Fe2GeO4 (Fd-3m) by r²SCAN => density 5.60 g/cm³, energy above competing phases 64 meV/atom, cohesive energy 5.06 eV/atom; vs lab value: density = 5.51 g/cm³ (brunogeierite, calculated from X-ray cell)
Li3Sr3Zn (Imm2) by r²SCAN => density 2.38 g/cm³, energy above competing phases 37 meV/atom, states at Fermi level 0.71 per eV per atom
Hf2RuAl3 (P63/mmc) by r²SCAN => density 8.94 g/cm³, energy above competing phases -21 meV/atom, cohesive energy 5.62 eV/atom, states at Fermi level 0.58 per eV per atom
alpha-As2Te3 (C2/m) by r2SCAN+rVV10 => density 6.03 g/cm³, energy above competing phases -8 meV/atom, cohesive energy 2.72 eV/atom; vs lab value: density = 6.25 g/cm³ (monoclinic), cohesive energy = 2.64 eV per atom (heats of formation)
LaBS3 (Pna2_1) by r²SCAN => density 3.84 g/cm³, energy above competing phases -51 meV/atom, cohesive energy 5.34 eV/atom
VIr2 (I4_1/amd) by r²SCAN => density 17.43 g/cm³, energy above competing phases 35 meV/atom, cohesive energy 6.84 eV/atom, states at Fermi level 0.65 per eV per atom
MnV4O12 (C2) by r2SCAN+U => density 3.25 g/cm³, energy above competing phases 66 meV/atom
Rh2ZnH2 (I4/mmm) by r²SCAN => density 9.97 g/cm³, energy above competing phases 72 meV/atom, cohesive energy 3.51 eV/atom, states at Fermi level 0.32 per eV per atom
Sr3(BO3)2 (R-3c) by r²SCAN => density 4.26 g/cm³, energy above competing phases -80 meV/atom, cohesive energy 6.26 eV/atom
δ-Y2S3 (P21/m) by r²SCAN => density 3.80 g/cm³, energy above competing phases 9 meV/atom, cohesive energy 5.82 eV/atom; vs lab value: density = 3.91 g/cm³ (monoclinic), cohesive energy = 5.91 eV per atom (heats of formation)
Zr2TiN2 (C2/m) by r²SCAN => density 6.36 g/cm³, energy above competing phases 9 meV/atom, cohesive energy 6.77 eV/atom, states at Fermi level 0.35 per eV per atom
HoFe6Ga6 (Immm) by r²SCAN => density 8.30 g/cm³, energy above competing phases -14 meV/atom, states at Fermi level 0.40 per eV per atom
V5O6(BO3) (Cmc21) by r2SCAN+U => density 3.50 g/cm³, energy above competing phases 83 meV/atom
BaZnAsH (P4/nmm) by r2SCAN+rVV10 => density 5.53 g/cm³, energy above competing phases 84 meV/atom, cohesive energy 3.13 eV/atom
Y3Sc2Al3O12 garnet by r2SCAN+rVV10 => density 4.49 g/cm³, energy above competing phases -1 meV/atom, cohesive energy 7.11 eV/atom
YO (R-3m) by r²SCAN => density 4.82 g/cm³, energy above competing phases 88 meV/atom, cohesive energy 6.62 eV/atom, states at Fermi level 0.18 per eV per atom
LiNbO3-type LiTaO3 by r2SCAN+D4 => density 7.50 g/cm³, energy above competing phases -39 meV/atom; vs lab value: density = 7.454 g/cm³ (trigonal, 298 K, X-ray density)
SrPd (Pm-3m) by r²SCAN => density 6.34 g/cm³, energy above competing phases 73 meV/atom, cohesive energy 3.48 eV/atom, states at Fermi level 0.30 per eV per atom
monoclinic Cu2SiS3 by r²SCAN => density 4.00 g/cm³, energy above competing phases 6 meV/atom, cohesive energy 4.10 eV/atom; vs lab value: density = 3.63 g/cm³ (low-temperature)
La4MgMo2O12 (R-3) by r2SCAN+U => density 6.68 g/cm³, energy above competing phases 25 meV/atom
Tl3P11 (Pbcn) by r²SCAN => density 4.12 g/cm³, energy above competing phases 43 meV/atom, cohesive energy 3.13 eV/atom
Ca2Al3O6F (P-1) by r2SCAN+rVV10 => density 3.09 g/cm³, energy above competing phases 26 meV/atom, cohesive energy 6.27 eV/atom
Ag2Ga2TeS3 (C2) by r2SCAN+rVV10 => density 5.18 g/cm³, energy above competing phases 24 meV/atom, cohesive energy 3.52 eV/atom
Y3Cu4Si4 (Immm) by r²SCAN => density 5.71 g/cm³, energy above competing phases 14 meV/atom, cohesive energy 4.92 eV/atom, states at Fermi level 0.20 per eV per atom